SnMoS4 in Cm | optB88-vdW (remark: doubtful: it includes the strain energy of another functional's geometry) | formation energy -0.48 eV per atom
2H-SnS2, 2D form, 1-layer | rev-vdW-DF2 | formation energy -0.44 eV per atom
Ru2CoPtSi8 in P2/m | PBE | formation energy -0.36 eV per atom
ZnSiO3 in Ibam | MACE-MPA-0 (machine-learned potential) | formation energy -2.40 eV per atom; vs experimental value: ZnSiO3 (phase not stated): formation enthalpy = -1262 kJ/mol
CdHg5Zn2S4Se4 in Amm2 | PBEsol | formation energy -0.35 eV per atom
rhombohedral InGaAl2O6 in R3, No. 146 | r2SCAN | formation energy -2.57 eV per atom
monoclinic MoReSe4 in Cm, No. 8, 2D form, 1-layer | LDA (remark: doubtful: it includes the strain energy of another functional's geometry) | formation energy -0.40 eV per atom
rutile SnO2 in P42/mnm, No. 136 | LDA (remark: doubtful: it includes the strain energy of another functional's geometry) | formation energy -1.86 eV per atom; vs experimental value: formation enthalpy = -577.63 kJ/mol (tetragonal, 298 K)